Formula	Space group	Case	Method	Remark	Result
Hf4BN3	Pm-3m	-	vdW-DF3-opt1	-	calculated band gap 0.00 eV
CsMg3CdP3	Pmm2	-	DFT (LDA)	doubtful: it includes the strain energy of another functional's geometry	ΔEf -0.58 eV/atom
CrRuFeAl	F-43m	-	DFT (PBEsol)	-	average volume per atom 12.0 Å³ per atom
Zr4GaB	P4/mcc	at 10 GPa	PET-OMat-S (machine-learned potential)	-	average volume per atom 17.1 Å³ per atom
Ta3CrAl2C2	P3m1	+3% equibiaxial strain in (0001), other strain components zero	hybrid DFT (HSE06)	-	near-Fermi-level density of states (DOS, window half-width ≈ 0.2 eV) 0.304 states/eV per atom; E(ε) − E(0) 34.87 meV/atom; mean in-plane normal stress in the tension-positive convention 12.61 GPa
V5Ru4Co	P4/mmm	under biaxial strain of -0.75% in the (001) plane	PET-OMat-S (machine-learned potential)	-	E(ε) − E(0) 0.909 meV/atom; mean in-plane normal stress in the tension-positive convention -1.472 GPa
KNbO3	Amm2	at 5 GPa	vdW-DF2	-	effective mass of electrons 0.49 m_e
C16H4Cl4N4	P-1	under biaxial strain of +0.5% in the (010) plane	vdW-DF-C09	-	calculated minimum direct band gap 1.616 eV
TiAu4	I4/m	+1.5% uniaxial strain along [110]	hybrid DFT (HSE06)	-	average volume per atom 16.9 Å³ per atom
CuNiO2	I4122	under biaxial strain of +3% in the (100) plane	PET-MAD-S 1.6 (machine-learned potential)	-	E(ε) − E(0) 13.45 meV/atom; mean in-plane normal stress in the tension-positive convention 6.846 GPa
C4H9NO2Se	P-1	+1% uniaxial strain along [010]	HSE06+D3(BJ)	-	calculated band gap 5.11 eV
RuCo2PtRh2Al6	Pmm2	-	PET-OMat-S (machine-learned potential)	-	lowest optical-branch frequency at the BZ center (negative for an imaginary mode) 92.88 cm-1
T-phase bismuth ferrite	-	-	r2SCAN+rVV10	doubtful	orientationally averaged effective hole mass (harmonic average) 1.405 m_e
Pd8Cu	I4/mmm	-	hybrid DFT (HSE06)	-	near-Fermi-level density of states (DOS, window half-width ≈ 0.2 eV) 0.877 states/eV per atom
C5H7N11O6	P-1	-	HSE06+D3(BJ)	-	calculated minimum direct band gap 3.135 eV
Ta7CrAu4	I4mm	-	hybrid DFT (HSE06)	-	ΔEf -0.02 eV/atom
Mg4Pb4Te3SSe4	P1	-	DFT (PBEsol)	-	ΔEf -0.75 eV/atom
Ba6Re2N6O	R-3	under biaxial strain of -0.8% in the (0001) plane	DFT (PBEsol)	-	average volume per atom 21.1 Å³ per atom
TaNb3Pt2Si4	Cm	-	hybrid DFT (HSE06)	-	calculated band gap 0.00 eV
rocksaline MgWN2	-	+2% equibiaxial strain in (0001), other strain components zero	mBJ	-	calculated band gap 0.95 eV
TiCr4Mo2	R-3m	-	DFT (r2SCAN)	-	average volume per atom 13.2 Å³ per atom
La2SbS	Imma	using the La2SbSe cell parameters	DFT (r2SCAN)	-	near-Fermi-level density of states (DOS, window half-width ≈ 0.4 eV) 0.443 states/eV per atom
InGa3NAs3	P3m1	-	DFT (r2SCAN)	-	ΔEf -0.14 eV/atom
Al4ZrGeS10	Amm2	+1% biaxial strain in the (100) plane, other dimensions held	DFT (r2SCAN)	-	average distance from each atom to its closest neighbor 2.381 angstrom; shortest center-to-vertex distance in the Ge coordination polyhedron 2.282 angstrom; longest Ge bond length in the first coordination shell 2.559 angstrom
Mg2Zn5S5Se2	Cm	-	DFT (r2SCAN)	-	ΔEf -1.12 eV/atom
β-NiMn	-	under biaxial strain of +0.5% in the (001) plane	hybrid DFT (HSE06)	-	net spin moment 2.50 Bohr magnetons per atom
Y2ErZn6Al6	Fmmm	-	DFT (PBEsol)	-	near-Fermi-level density of states (DOS, window half-width ≈ 0.4 eV) 0.594 states/eV per atom; spin polarisation in the vicinity of the Fermi level -51.73 %; highest spin magnetic moment among all atomic sites 2.516 μ_B
ZrPd6Bi	P4/mmm	-	PET-MAD-S 1.6 (machine-learned potential)	-	ΔEf -0.56 eV/atom
Cu2Au3Sn	Cmmm	-	DFT (LDA)	-	near-Fermi-level density of states (DOS, window half-width ≈ 0.2 eV) 0.290 states/eV per atom
NaCaIrH6	P4/nmm	-	DFT (PBEsol)	-	calculated minimum direct band gap 3.301 eV
Sr2IrPt3In4	P-4m2	3 GPa	hybrid DFT (HSE06)	-	near-Fermi-level density of states (DOS, window half-width ≈ 0.2 eV) 0.377 states/eV per atom
TaMn2Ga	P4/mmm	-	rMS-RPBEl	-	calculated band gap 0.00 eV